YRhAl4Ge2 [R-3m, #166], nickel substitutional on rhodium, 1 out of 4; OFR2 (remark: doubtful: it includes the strain energy of another functional's geometry); substitution energy: 0.72 eV
D022 VPt3 [I4/mmm, #139], silicon substitutional on vanadium, 1 out of 8; r²SCAN (remark: doubtful); substitution energy: 1.18 eV